Calculated properties

## slab model of the tetragonal HfO₂ (101) surface (P42/nmc, free-standing, 6 cation layers), indexed in a 3.6 × 3.6 × 5.2 Å basis, double-sided H₂O adsorption, 2 per side per 45 Å² cell
r2SCAN+rVV10 results
remark: not checked against measurements; sensitive to the arrangement of H
mean length of the bonds from μ_2-OH to cations on the lower-vacuum-level face: 2.12 Å
average Bader charge q(OH) at sites with 2 nearest-neighbour cations on the face of lower vacuum level: -0.68 e

## free-standing (1̄11) slab of monoclinic (P21/c) ZrO₂ with 5 cation layers, HF adsorbed on both faces, 1 per 44 Å² on each
r2SCAN+rVV10 results
remark: not checked against measurements
average metal–OH bond length of surface μ_2-OH: 2.19 Å
⟨q_Bader⟩ of μ_2-OH at the surface: -0.69 e

## a free-standing (-111) film of 5 cation layers cut from monoclinic (P21/c) Hf0.5Zr0.5O2, Hf and Zr in alternate planes, with 2 H2O taken up on each face per 44 Å² cell
r2SCAN+rVV10 results
remark: not checked against measurements; sensitive to the arrangement of H
average bond length of 2-fold cation-coordinated OH at the termination with the higher vacuum level: 2.20 Å
average net Bader charge of OH with 2 cation neighbors at the higher-vacuum-level surface: -0.69 e
average cation–H₂O bond length for H₂O coordinated to 1 cation on the higher-vacuum-level face: 2.31 Å
average Bader charge of H₂O bonded to 1 cation on the surface with the higher vacuum level: 0.01 e